Task: estimate the HSE06 at r²SCAN's lattice result for a P-on-Si substitution next to a vacant Si site in zircon-type ZrSiO4 (charge -3, Cs symmetry).
Answer: average P–O bond length over 4 bonds to the defect P 1.534 Å